First-principles data

Crystal	Case	Method	Remark	Result
bare TiN(100)	reaction [C6H6N]* + Mo(PhEt)2 → [C6H6N]Mo(PhEt)* + PhEt (Mo(PhEt)2 = bis(ethylbenzene)molybdenum) at a full inhibitor layer of aniline (bound by aniline → C6H6N* + ½ H2; 4.5 per nm²), less one molecule per cell,, 1.78 nm² cell, gas at 10 Pa	transition-state theory on optB88-vdW//r2SCAN+rVV10	not checked against measurements; a higher saddle may lie on the way; a structure isn't fully relaxed; no saddle was found; the products lie above the transition state; with estimated vibrations	log10 of the reaction probability per collision (250 °C) -10.5
amorphous RuO₂ film on Ru(0001) bearing 3.8 OH/nm² (model of the native oxide on Ru)	reaction C6H6N* + H2O → aniline + OH* at a full inhibitor layer of aniline (bound by aniline + OH* → C6H6N* + H2O; 3.8 per nm²), cell footprint 1.57 nm², gas pressure set to 10 Pa	transition-state theory on r2SCAN+rVV10	this method missed its lab check on layers' densities and losses; a higher saddle may lie on the way; one patch of a glass that a learned potential made	log10 of the reaction probability per collision (250 °C) -5.7
a-Al₂O₃ (7.2 OH/nm²)	reaction [C6H5FN]* + MoCl5 → Cl* + [C6H5FN]MoCl4 at a full inhibitor layer of FC6H4NH2 (bound by FC6H4NH2 + OH* → C6H5NF* + H2O; 3.6 per nm²), cell footprint 1.11 nm², gas pressure set to 10 Pa	transition-state theory on optB88-vdW//r2SCAN+rVV10	not checked against measurements; from a constrained structure, not a true saddle; one patch of a glass that a learned potential made; the constraint may raise the top; the slab has a lower form; with estimated vibrations	log10 of the reaction probability per collision (400 °C) -11.0
Mo(110) (clean surface)	reaction [C4H11O3Si]H* + MoO2Cl2 → [C4H11O3Si]MoO2Cl* + HCl at a full inhibitor layer of butyltrihydroxysilane (bound by Si(nBu)(OH)3 → SiC4H11O3* + ½ H2; 5.2 per nm²), cell footprint 1.54 nm², gas pressure set to 10 Pa	transition-state theory on rev-vdW-DF2//r2SCAN+rVV10	not checked against measurements; from a constrained structure, not a true saddle; the reference layer relaxed to a lower form; the top may be a constrained point on the way into the layer; with estimated vibrations	log10 of the reaction probability per collision (400 °C) -11.8